Calculations on MgGaAlSe₃Te (space group P1) with HSE06 yield a calculated electronic band gap of 3.00 eV.